Computed values

- trigonal Hg1 I6 Mg1 U1 (P312, #149): r2SCAN+rVV10 magnetisation 0.057 T
- Ni3Rh2Pt4 (C2/m): r2SCAN meta-GGA magnetisation 0.55 T, spin polarisation at Fermi level -28 %